Relaxed structures from a DFT study of a Si vacancy near the interface of SiO2 on Si0.75Ge0.25(001) strained to Si

They can include metastable forms and reference structures, such as a clean host or a free molecule. Learned potentials proposed many of the starting structures, and made any amorphous part.

A periodic cell (Ge20H6O69Si112, charge +1, net moment 1 μB), relaxed in r2SCAN:
207
Lattice="10.8886 0 0 0 10.8886 0 0.5327 0.1803 30.2467" pbc="T T T"
O 2.829 8.205 0.165
O 8.338 2.722 0.253
Si 4.405 4.134 0.619
Si 1.669 7.111 0.603
Si 3.948 9.325 0.645
Si 1.293 1.279 0.704
Si 9.151 9.115 0.749
Si 7.255 1.579 0.757
Si 9.453 3.787 0.85
Si 7.462 7.386 0.764
Si 2.824 5.425 1.853
Si 2.837 0.051 1.979
Si 5.688 2.79 2.043
Si 8.332 5.536 1.978
Si 0.106 8.216 1.969
Si 5.595 8.21 1.955
Si 8.296 10.862 2.095
Si 0.057 2.605 2.181
Si 4.228 1.422 3.325
Si 1.513 4.076 3.32
Si 4.215 6.784 3.269
Si 7.006 4.162 3.401
Si 9.713 6.821 3.382
Si 1.48 9.566 3.35
Si 6.868 9.561 3.416
Si 9.619 1.285 3.525
Si 2.892 2.775 4.719
Si 2.883 8.186 4.661
Si 8.316 8.203 4.723
Ge 5.524 0.039 4.79
Si 8.321 2.77 4.785
Ge 0.154 5.423 4.761
Ge 5.547 5.46 4.755
Ge 0.134 10.833 4.85
Ge 1.548 6.847 6.135
Si 4.172 9.518 6.143
Ge 1.532 1.409 6.157
Ge 6.944 1.422 6.183
Si 4.206 4.093 6.17
Si 9.676 4.077 6.182
Ge 6.96 6.854 6.154
Si 9.628 9.492 6.21
Si 8.321 5.445 7.533
Si 0.141 8.169 7.55
Si 5.559 8.213 7.536
Si 2.865 10.89 7.538
Si 0.143 2.747 7.564
Si 5.566 2.77 7.563
Si 2.882 5.465 7.552
Si 8.308 10.906 7.562
Si 4.196 1.4 8.885
Si 9.659 1.396 8.927
Si 1.53 4.087 8.908
Si 6.968 4.096 8.913
Si 4.219 6.849 8.918
Si 9.67 6.808 8.894
Si 1.514 9.531 8.906
Si 6.928 9.555 8.909
Si 8.313 8.183 10.231
Si 2.899 2.761 10.296
Si 8.325 2.768 10.319
Ge 5.579 5.448 10.292
Ge 11.023 5.423 10.295
Si 2.886 8.22 10.311
Ge 5.532 10.93 10.292
Ge 11.033 10.894 10.295
Si 9.637 9.508 11.627
Ge 1.555 1.396 11.712
Ge 6.894 1.44 11.718
Si 4.236 4.087 11.72
Si 9.683 4.088 11.739
Ge 1.544 6.8 11.697
Ge 6.98 6.838 11.684
Si 4.198 9.594 11.736
Si 10.94 8.124 13.01
Si 5.631 8.256 13.042
Si 8.241 10.82 12.978
Si 11.065 2.745 13.1
Si 2.938 5.452 13.117
Si 8.34 5.481 13.115
Si 5.56 2.809 13.2
Si 2.872 10.931 13.188
Si 9.574 1.32 14.252
Si 1.419 9.432 14.344
Si 4.306 6.916 14.403
Si 7.101 9.408 14.447
Si 1.568 4.097 14.477
Si 6.985 4.189 14.537
Si 9.536 6.961 14.477
Si 4.246 1.418 14.608
Si 10.875 10.792 15.567
Si 8.386 2.699 15.724
Si 2.836 8.197 15.717
Ge 11.028 5.54 15.837
Ge 5.83 5.827 15.905
Ge 5.733 10.831 15.904
Si 3.079 2.999 16.066
O 1.065 1.018 16.174
Si 10.06 3.71 17.029
Si 1.791 6.664 17.143
Si 4.015 9.646 17.09
Si 7.298 1.246 17.186
Si 4.222 4.716 17.189
Si 0.789 2.059 17.376
O 2.314 2.582 17.554
Ge 7.001 7.285 17.563
O 2.976 5.671 17.691
Si 9.891 10.47 17.704
H 3.115 10.647 17.735
O 8.416 0.207 17.849
O 6.696 2.138 18.403
H 9.64 3.989 18.416
O 1.078 7.359 18.437
O 4.98 4.156 18.514
O 10.939 0.91 18.562
O 10.014 9.144 18.607
Si 5.343 8.598 18.653
Si 6.301 3.504 19.173
O 7.558 4.537 19.215
O 9.576 6.529 19.226
Si 10.637 7.752 19.249
Si 7.992 6.108 19.455
O 5.929 9.887 19.504
O 4.713 7.569 19.771
Si 10.893 1.175 20.27
O 0.788 2.564 20.441
O 9.344 1.198 20.732
O 5.883 3.098 20.662
O 11.071 8.14 20.754
O 0.723 10.769 20.913
Si 5.638 10.405 21.015
O 4.648 0.787 21.084
O 7.783 6.372 21.057
O 3.275 2.979 21.185
Si 4.536 7.662 21.385
Si 4.721 2.351 21.495
O 1.56 4.95 21.495
Si 1.746 3.327 21.554
O 7.055 10.886 21.607
O 3.003 7.261 21.707
Si 10.972 9.464 21.677
O 4.937 9.18 21.822
Si 8.597 0.29 21.893
O 9.401 9.776 21.923
O 5.482 6.627 22.176
Si 2.265 6.045 22.482
Si 6.989 6.118 22.456
O 6.987 4.552 22.892
O 5.167 2.555 23.034
O 1.251 2.692 22.954
O 0.838 9.215 23.067
O 8.719 1.057 23.292
O 3.379 5.212 23.303
O 1.227 6.662 23.55
O 7.601 6.987 23.673
H 1.589 3.016 23.795
Si 6.172 3.528 23.864
Si 0.627 8.032 24.167
O 9.953 7.792 24.387
O 7.154 2.583 24.729
Si 8.062 1.243 24.759
Si 3.851 5.145 24.845
O 5.292 4.424 24.879
Si 8.559 7.246 24.953
O 7.187 10.807 25.131
O 2.701 4.233 25.526
O 3.981 6.622 25.481
O 1.305 8.469 25.547
O 9.293 1.463 25.777
O 8.771 5.845 25.752
O 7.969 8.391 25.941
O 5.44 8.834 25.915
H 2.708 10.54 25.944
Si 6.874 9.571 26.152
O 0.74 2.703 26.354
Si 4.519 7.674 26.6
Si 2.09 9.397 26.625
Si 2.012 3.587 26.831
Si 10.148 2.26 26.887
O 9.364 3.641 27.236
Si 8.973 5.22 27.237
O 3.246 8.431 27.26
O 3.097 2.64 27.559
O 5.288 4.149 27.633
O 6.906 10.209 27.643
O 5.366 6.823 27.696
O 1.061 9.958 27.743
O 1.598 4.796 27.808
O 5.34 1.453 27.975
O 7.585 5.393 28.035
O 10.168 6.064 27.963
O 10.364 1.216 28.113
Si 4.548 2.834 28.243
Si 6 5.457 28.298
Si 6.145 0.256 28.724
Si 0.578 5.556 28.8
Si 11.029 10.779 28.792
O 9.916 9.773 29.418
O 1.398 6.755 29.511
H 7.706 7.329 29.577
O 5.115 10.211 29.556
O 7.222 0.971 29.689
O 4.404 3.145 29.83
O 10.931 4.482 29.873
O 5.741 5.396 29.906
H 2.343 2.424 29.979
O 1.002 0.337 30.081

A periodic cell (Ge20H6O69Si112, charge +1, net moment 1 μB), relaxed in r2SCAN:
207
Lattice="10.8886 0 0 0 10.8886 0 0.5327 0.1803 30.2467" pbc="T T T"
O 2.817 8.21 0.136
O 8.335 2.717 0.242
Si 4.42 4.116 0.622
Si 1.658 7.117 0.566
Si 3.941 9.332 0.592
Si 1.28 1.294 0.687
Si 7.259 1.575 0.748
Si 7.455 7.38 0.723
Si 9.145 9.109 0.708
Si 9.448 3.791 0.815
Si 2.818 5.422 1.82
Si 2.828 0.048 1.944
Si 8.318 5.532 1.946
Si 0.096 8.215 1.945
Si 5.586 8.208 1.908
Si 5.69 2.772 2.048
Si 8.305 10.851 2.075
Si 0.059 2.624 2.161
Si 4.208 6.782 3.221
Si 4.219 1.403 3.294
Si 1.51 4.083 3.289
Si 9.706 6.809 3.341
Si 1.474 9.56 3.311
Si 7.005 4.156 3.375
Si 6.858 9.552 3.371
Si 9.624 1.284 3.487
Si 2.872 8.171 4.63
Si 2.88 2.76 4.682
Ge 0.143 5.414 4.731
Ge 5.535 5.455 4.722
Si 8.301 8.186 4.678
Si 8.314 2.755 4.761
Ge 0.127 10.818 4.823
Ge 5.511 10.908 4.756
Ge 1.525 1.396 6.113
Ge 6.929 1.4 6.141
Si 4.192 4.076 6.12
Si 9.672 4.059 6.142
Ge 1.536 6.829 6.096
Ge 6.954 6.842 6.11
Si 4.161 9.499 6.102
Si 9.609 9.468 6.159
Si 0.133 2.721 7.526
Si 5.546 2.748 7.521
Si 2.864 5.434 7.514
Si 8.31 5.425 7.49
Si 11.004 8.14 7.509
Si 5.548 8.192 7.495
Si 2.85 10.867 7.5
Si 8.283 10.87 7.52
Si 4.178 1.376 8.842
Si 6.948 4.08 8.849
Si 1.479 9.51 8.841
Si 9.64 1.358 8.86
Si 1.509 4.06 8.87
Si 4.207 6.823 8.855
Si 9.653 6.773 8.86
Si 6.905 9.527 8.876
Si 8.301 2.731 10.231
Ge 5.565 5.426 10.243
Si 8.285 8.14 10.195
Si 2.86 8.192 10.223
Ge 10.992 10.849 10.249
Si 2.87 2.722 10.256
Ge 11.003 5.382 10.27
Ge 5.505 10.902 10.266
Ge 6.894 1.43 11.649
Ge 1.538 6.791 11.626
Si 9.6 9.461 11.589
Ge 1.511 1.348 11.653
Si 9.639 4.017 11.675
Si 4.217 4.061 11.65
Ge 6.953 6.805 11.657
Si 4.133 9.55 11.666
Si 8.221 10.808 12.926
Si 2.931 5.439 13.038
Si 10.953 8.101 12.953
Si 5.559 8.224 12.978
Si 11.003 2.661 13.05
Si 5.554 2.792 13.121
Si 8.302 5.388 13.053
Si 2.795 10.861 13.13
Si 9.568 1.219 14.273
Si 1.524 4.07 14.324
Si 6.941 9.485 14.345
Si 4.204 1.378 14.444
Si 9.621 6.792 14.355
Si 4.283 6.883 14.372
Si 1.336 9.421 14.369
Si 6.951 4.146 14.52
Si 8.312 2.588 15.689
Si 2.777 8.128 15.685
Si 10.527 10.432 15.661
Si 3.018 2.939 15.814
Ge 11.016 5.404 15.786
Ge 5.874 5.873 15.902
Ge 5.579 10.845 15.852
O 0.452 0.37 16.818
Si 10.036 3.545 16.916
Si 4.217 4.606 17.037
O 2.213 2.26 17.088
Si 1.775 6.541 17.094
Si 3.95 9.571 17.069
Si 7.238 1.1 17.17
Si 8.907 9.319 17.194
Si 0.68 1.842 17.448
Ge 7.162 7.462 17.538
O 2.966 5.527 17.59
H 3.035 10.545 17.725
O 8.209 10.751 17.666
O 4.948 3.884 18.291
H 9.597 3.933 18.27
O 1.088 7.186 18.415
O 9.88 8.831 18.43
O 6.795 2.002 18.456
Si 5.352 8.594 18.636
O 0.471 1.63 19.016
Si 6.27 3.404 19.088
O 7.44 4.538 19.071
O 9.63 6.287 19.22
Si 10.614 7.586 19.185
Si 8.012 6.046 19.379
O 5.854 9.922 19.473
O 4.756 7.538 19.75
Si 10.904 1.297 20.508
O 5.783 3.143 20.59
O 9.288 1.156 20.713
O 11.04 8.097 20.655
O 0.657 10.748 20.928
O 7.767 6.331 20.969
Si 5.584 10.432 20.994
O 4.611 0.821 21.074
O 3.193 2.977 21.262
O 0.542 2.54 21.362
Si 4.547 7.663 21.363
Si 4.669 2.385 21.486
Si 10.904 9.414 21.587
O 6.999 10.878 21.611
O 3.032 7.215 21.701
Si 8.566 0.22 21.837
O 1.542 4.931 21.816
O 4.872 9.201 21.781
O 9.316 9.671 21.827
Si 1.785 3.32 22.009
O 5.537 6.696 22.185
Si 7.033 6.135 22.404
Si 2.35 6.073 22.623
O 7.013 4.576 22.858
O 5.195 2.596 23.006
O 0.76 9.164 22.99
O 8.767 0.919 23.273
O 3.534 5.273 23.387
O 1.769 2.796 23.529
O 7.722 6.999 23.59
Si 6.234 3.531 23.828
O 1.427 6.75 23.754
H 2.266 3.258 24.21
Si 0.681 8.106 24.203
O 10.046 7.739 24.513
O 7.241 2.567 24.641
Si 8.121 1.213 24.713
O 5.413 4.399 24.926
Si 3.991 5.154 24.92
Si 8.594 7.233 24.931
O 7.207 10.823 25.157
O 1.354 8.732 25.514
O 2.83 4.244 25.606
O 4.097 6.612 25.583
O 9.353 1.457 25.734
O 8.707 5.82 25.734
O 7.97 8.378 25.906
O 5.453 8.873 25.979
H 2.877 10.662 26.125
Si 6.91 9.578 26.154
O 0.773 2.739 26.406
Si 4.56 7.707 26.677
Si 2.169 9.501 26.671
Si 10.168 2.265 26.859
Si 2.057 3.597 26.866
O 9.349 3.626 27.214
Si 8.962 5.203 27.206
O 3.25 8.436 27.292
O 3.116 2.625 27.604
O 5.273 4.193 27.664
O 6.966 10.204 27.659
O 1.654 4.818 27.837
O 5.406 6.882 27.804
O 1.127 10.012 27.806
O 10.18 6.048 27.902
O 5.399 1.48 27.951
O 10.352 1.226 28.102
O 7.604 5.381 28.06
Si 4.579 2.84 28.246
Si 6.023 5.479 28.334
Si 6.168 0.258 28.697
Si 0.576 5.566 28.766
Si 11.019 10.803 28.792
O 9.909 9.765 29.384
O 1.358 6.782 29.494
H 7.711 7.326 29.536
O 5.1 10.226 29.506
O 7.22 0.952 29.704
O 4.44 3.115 29.843
O 10.917 4.495 29.843
H 2.34 2.407 29.937
O 5.782 5.38 29.947
O 0.914 0.366 30.134

A periodic cell (Ge20H6O69Si112, charge +1, net moment 1 μB), relaxed in r2SCAN:
207
Lattice="10.8886 0 0 0 10.8886 0 0.5327 0.1803 30.2467" pbc="T T T"
O 2.827 8.217 0.126
O 8.338 2.727 0.238
Si 4.432 4.122 0.637
Si 1.666 7.128 0.573
Si 3.949 9.339 0.592
Si 1.294 1.307 0.693
Si 7.47 7.391 0.73
Si 9.16 9.115 0.724
Si 7.268 1.582 0.758
Si 9.448 3.799 0.824
Si 2.825 5.43 1.811
Si 2.843 0.058 1.937
Si 8.33 5.542 1.947
Si 0.113 8.224 1.948
Si 5.596 8.219 1.902
Si 5.706 2.781 2.052
Si 8.316 10.861 2.073
Si 0.062 2.631 2.158
Si 4.22 6.789 3.217
Si 4.232 1.411 3.295
Si 1.52 4.09 3.285
Si 9.717 6.819 3.344
Si 1.491 9.573 3.313
Si 7.02 4.167 3.38
Si 6.87 9.559 3.37
Si 9.635 1.29 3.492
Si 2.889 8.182 4.613
Si 2.893 2.771 4.669
Si 8.331 2.765 4.749
Ge 0.155 5.422 4.72
Ge 5.546 5.463 4.709
Si 8.314 8.197 4.672
Ge 5.525 10.915 4.747
Ge 0.146 10.834 4.811
Ge 1.544 1.409 6.111
Ge 6.947 1.41 6.129
Si 4.206 4.085 6.111
Si 9.684 4.07 6.137
Ge 1.551 6.842 6.081
Ge 6.964 6.848 6.103
Si 4.178 9.505 6.095
Si 9.63 9.484 6.148
Si 0.149 2.738 7.511
Si 5.563 2.755 7.497
Si 2.878 5.45 7.487
Si 8.321 5.433 7.475
Si 0.136 8.158 7.485
Si 5.563 8.199 7.483
Si 2.87 10.878 7.481
Si 8.308 10.888 7.497
Si 4.206 1.38 8.824
Si 9.663 1.374 8.85
Si 6.963 4.077 8.837
Si 4.217 6.826 8.844
Si 9.666 6.798 8.83
Si 1.509 9.516 8.829
Si 6.939 9.534 8.848
Si 1.528 4.08 8.851
Si 2.894 2.737 10.218
Si 8.322 2.741 10.224
Ge 5.573 5.425 10.211
Ge 11.016 5.421 10.23
Si 2.878 8.197 10.22
Si 8.309 8.156 10.178
Ge 5.547 10.904 10.225
Ge 11.018 10.86 10.216
Ge 1.546 1.357 11.612
Ge 6.925 1.408 11.64
Si 4.23 4.063 11.629
Si 9.655 4.072 11.634
Ge 1.536 6.805 11.627
Ge 6.964 6.802 11.615
Si 4.206 9.542 11.633
Si 9.639 9.479 11.571
Si 8.256 10.787 12.932
Si 11.049 2.73 12.96
Si 2.934 5.442 13.01
Si 8.32 5.437 13.036
Si 10.942 8.121 12.977
Si 5.611 8.214 12.974
Si 5.574 2.781 13.078
Si 2.889 10.887 13.053
Si 9.602 1.341 14.178
Si 1.531 4.084 14.305
Si 4.285 6.87 14.338
Si 1.492 9.431 14.298
Si 4.274 1.353 14.426
Si 9.506 6.914 14.396
Si 7.084 9.353 14.378
Si 6.955 4.141 14.456
Si 10.669 10.552 15.362
Si 8.31 2.624 15.652
Ge 10.976 5.442 15.721
Si 2.814 8.105 15.694
Si 2.946 2.815 15.778
Ge 5.667 10.767 15.818
Ge 5.726 5.699 15.853
O 2.023 1.941 16.857
Si 9.994 3.612 16.908
Si 3.975 9.585 17.048
O 10.94 0.282 17.082
Si 7.234 1.143 17.125
Si 4.093 4.477 17.05
Si 1.731 6.518 17.059
Si 9.587 10.033 17.259
Si 0.547 1.863 17.505
Ge 6.875 7.17 17.549
O 2.872 5.454 17.574
H 3.05 10.588 17.642
O 8.325 10.92 17.711
O 4.887 3.901 18.345
H 9.552 3.983 18.263
O 9.9 8.889 18.33
O 6.702 1.994 18.403
O 1.035 7.177 18.374
Si 5.276 8.562 18.654
O 0.504 1.72 19.089
Si 6.213 3.371 19.107
O 7.439 4.441 19.139
O 9.522 6.362 19.137
Si 10.564 7.603 19.123
Si 7.934 5.988 19.393
O 5.872 9.847 19.499
O 4.618 7.55 19.768
Si 10.898 1.306 20.566
O 5.743 3.068 20.602
O 10.976 8.11 20.591
O 9.279 1.149 20.713
O 0.638 10.731 20.901
O 7.766 6.289 20.987
Si 5.582 10.384 21.012
O 4.583 0.757 21.082
O 3.159 2.911 21.292
Si 4.5 7.639 21.392
Si 4.639 2.318 21.513
O 0.516 2.507 21.476
Si 10.881 9.396 21.571
O 6.988 10.878 21.613
Si 8.552 0.218 21.848
O 2.989 7.212 21.766
O 4.886 9.16 21.821
O 9.3 9.669 21.824
O 1.535 4.896 21.858
Si 1.784 3.29 22.081
O 5.506 6.634 22.143
Si 7.001 6.092 22.41
Si 2.325 6.048 22.675
O 6.98 4.53 22.85
O 0.759 9.111 22.949
O 5.176 2.54 23.024
O 8.77 0.918 23.275
O 3.523 5.255 23.416
O 1.802 2.774 23.598
O 7.663 6.964 23.603
Si 6.214 3.489 23.838
O 1.381 6.712 23.795
Si 0.643 8.089 24.198
H 2.27 3.259 24.286
O 9.991 7.757 24.456
O 7.234 2.542 24.647
Si 8.13 1.199 24.728
O 5.403 4.365 24.933
Si 3.994 5.14 24.949
Si 8.564 7.218 24.928
O 7.227 10.799 25.155
O 1.3 8.738 25.501
O 2.825 4.246 25.635
O 4.125 6.608 25.58
O 9.367 1.46 25.732
O 8.725 5.809 25.723
O 7.945 8.352 25.913
O 5.44 8.887 25.997
H 2.86 10.642 26.085
Si 6.906 9.571 26.17
O 0.772 2.748 26.435
Si 4.551 7.71 26.686
Si 2.143 9.497 26.654
Si 10.166 2.268 26.877
Si 2.059 3.599 26.904
O 9.333 3.623 27.215
Si 8.965 5.205 27.208
O 3.216 8.421 27.264
O 3.125 2.624 27.622
O 5.27 4.206 27.667
O 6.978 10.213 27.662
O 5.39 6.892 27.819
O 1.115 10.025 27.787
O 5.416 1.489 27.946
O 1.667 4.828 27.862
O 10.189 6.046 27.892
O 7.598 5.405 28.041
O 10.338 1.226 28.112
Si 4.592 2.845 28.258
Si 6.022 5.49 28.344
Si 6.176 0.266 28.705
Si 0.577 5.577 28.781
Si 11.023 10.809 28.8
O 9.924 9.767 29.395
O 1.351 6.8 29.501
H 7.734 7.337 29.54
O 5.103 10.23 29.497
O 7.226 0.958 29.71
O 10.912 4.502 29.843
O 4.464 3.116 29.852
H 2.353 2.431 29.952
O 5.797 5.384 29.953
O 0.943 0.379 30.119

A periodic cell (Ge20H6O69Si112, charge +2), relaxed in r2SCAN:
207
Lattice="10.8886 0 0 0 10.8886 0 0.5327 0.1803 30.2467" pbc="T T T"
O 2.814 8.213 0.143
O 8.335 2.718 0.25
Si 4.416 4.116 0.618
Si 1.653 7.12 0.562
Si 3.941 9.335 0.588
Si 1.276 1.294 0.683
Si 7.257 1.575 0.745
Si 7.45 7.38 0.721
Si 9.138 9.11 0.704
Si 9.449 3.794 0.813
Si 2.815 5.424 1.824
Si 2.826 0.051 1.945
Si 8.314 5.535 1.949
Si 0.091 8.218 1.948
Si 5.583 8.209 1.911
Si 5.686 2.773 2.051
Si 8.301 10.85 2.081
Si 0.06 2.626 2.163
Si 4.203 6.785 3.222
Si 4.215 1.405 3.296
Si 1.507 4.086 3.292
Si 9.702 6.812 3.344
Si 1.471 9.562 3.309
Si 7.002 4.158 3.375
Si 6.853 9.552 3.375
Si 9.62 1.288 3.485
Si 2.868 8.174 4.634
Si 2.876 2.763 4.685
Ge 0.139 5.416 4.735
Ge 5.531 5.457 4.724
Si 8.296 8.187 4.683
Si 8.309 2.757 4.764
Ge 0.122 10.819 4.824
Ge 5.505 10.91 4.761
Ge 1.522 1.396 6.115
Ge 6.924 1.403 6.145
Si 4.188 4.079 6.124
Si 9.667 4.059 6.147
Ge 1.532 6.83 6.1
Ge 6.948 6.841 6.115
Si 4.155 9.501 6.108
Si 9.605 9.471 6.163
Si 11.017 2.72 7.528
Si 5.54 2.75 7.524
Si 2.861 5.438 7.517
Si 8.305 5.424 7.493
Si 10.997 8.14 7.509
Si 5.545 8.194 7.496
Si 2.842 10.869 7.505
Si 8.276 10.874 7.522
Si 4.173 1.377 8.847
Si 1.47 9.511 8.847
Si 9.638 1.356 8.866
Si 1.507 4.059 8.871
Si 6.939 4.082 8.857
Si 4.206 6.824 8.861
Si 9.648 6.774 8.859
Si 6.902 9.527 8.877
Si 8.297 2.73 10.23
Si 8.281 8.14 10.191
Si 2.856 8.196 10.216
Si 2.866 2.724 10.257
Ge 5.563 5.432 10.252
Ge 10.996 5.384 10.263
Ge 10.979 10.845 10.258
Ge 5.503 10.898 10.264
Ge 6.882 1.43 11.65
Ge 1.544 6.778 11.615
Si 9.584 9.448 11.601
Ge 1.505 1.345 11.651
Si 9.644 4.014 11.669
Si 4.214 4.062 11.653
Ge 6.961 6.815 11.665
Si 4.125 9.556 11.664
Si 8.231 10.821 12.941
Si 10.998 2.661 13.046
Si 2.929 5.44 13.039
Si 10.972 8.111 12.951
Si 5.534 8.208 12.977
Si 5.551 2.795 13.121
Si 8.282 5.369 13.058
Si 2.79 10.864 13.127
Si 9.574 1.232 14.29
Si 1.538 4.048 14.311
Si 9.814 6.597 14.28
Si 6.753 9.66 14.295
Si 4.177 1.402 14.434
Si 4.274 6.873 14.387
Si 1.347 9.421 14.379
Si 6.943 4.135 14.537
Si 10.531 10.431 15.649
Si 8.304 2.587 15.7
Si 2.777 8.124 15.693
Si 3.011 2.941 15.822
Ge 11.069 5.337 15.846
Ge 5.867 5.863 15.902
Ge 5.502 10.911 15.914
O 0.439 0.332 16.841
Si 10.032 3.501 16.948
O 2.204 2.233 17.073
Si 4.223 4.596 17.051
Si 1.804 6.542 17.121
Si 3.912 9.569 17.104
Si 7.238 1.105 17.189
Si 8.894 9.306 17.167
Si 0.682 1.805 17.466
Ge 7.15 7.455 17.524
O 2.993 5.532 17.622
O 8.198 10.737 17.637
H 2.974 10.507 17.776
O 4.965 3.849 18.276
H 9.615 3.922 18.297
O 1.091 7.187 18.42
O 9.877 8.817 18.387
O 6.825 1.994 18.487
Si 5.351 8.599 18.642
O 0.499 1.609 19.032
Si 6.282 3.399 19.103
O 7.445 4.54 19.054
O 9.63 6.288 19.202
Si 10.61 7.592 19.18
Si 8.016 6.042 19.38
O 5.858 9.932 19.462
O 4.774 7.535 19.75
Si 10.915 1.298 20.529
O 5.786 3.161 20.599
O 11.026 8.114 20.641
O 9.297 1.157 20.713
O 7.765 6.331 20.96
Si 5.588 10.444 20.989
O 0.667 10.751 20.952
O 4.62 0.835 21.06
O 3.196 2.984 21.263
O 0.545 2.555 21.363
Si 4.554 7.669 21.368
Si 4.671 2.395 21.494
Si 10.903 9.416 21.601
O 7.006 10.884 21.598
O 3.04 7.218 21.698
Si 8.569 0.227 21.841
O 1.549 4.941 21.817
O 4.872 9.212 21.767
O 9.316 9.677 21.835
Si 1.79 3.33 22.014
O 5.549 6.709 22.188
Si 7.04 6.138 22.408
Si 2.361 6.077 22.629
O 7.014 4.58 22.857
O 5.2 2.599 23.011
O 0.762 9.149 22.994
O 8.765 0.932 23.272
O 3.548 5.275 23.386
O 1.773 2.802 23.531
O 7.742 7.001 23.583
Si 6.239 3.535 23.835
O 1.444 6.75 23.765
H 2.265 3.262 24.218
Si 0.69 8.101 24.216
O 10.059 7.728 24.529
O 7.245 2.573 24.647
Si 8.123 1.217 24.717
O 5.419 4.404 24.931
Si 3.996 5.157 24.923
Si 8.601 7.232 24.936
O 7.21 10.825 25.156
O 1.363 8.739 25.52
O 2.832 4.247 25.605
O 4.099 6.616 25.585
O 9.356 1.456 25.736
O 8.698 5.817 25.738
O 7.972 8.379 25.903
O 5.455 8.876 25.979
H 2.881 10.671 26.14
Si 6.912 9.579 26.152
O 0.773 2.742 26.405
Si 4.563 7.71 26.679
Si 2.176 9.506 26.681
Si 10.171 2.267 26.86
Si 2.058 3.599 26.865
O 9.349 3.624 27.22
Si 8.96 5.201 27.208
O 3.256 8.439 27.3
O 3.115 2.627 27.605
O 5.272 4.195 27.669
O 6.969 10.205 27.658
O 1.656 4.819 27.838
O 5.409 6.884 27.806
O 1.132 10.008 27.819
O 10.178 6.048 27.903
O 5.4 1.482 27.954
O 10.356 1.228 28.105
O 7.605 5.379 28.071
Si 4.577 2.841 28.245
Si 6.024 5.481 28.335
Si 6.169 0.258 28.693
Si 0.575 5.567 28.762
Si 11.018 10.804 28.793
O 9.904 9.767 29.385
O 1.355 6.785 29.494
H 7.702 7.325 29.535
O 5.103 10.226 29.508
O 7.22 0.95 29.707
O 4.436 3.114 29.845
O 10.919 4.501 29.847
H 2.335 2.405 29.93
O 5.778 5.383 29.951
O 0.903 0.364 30.146
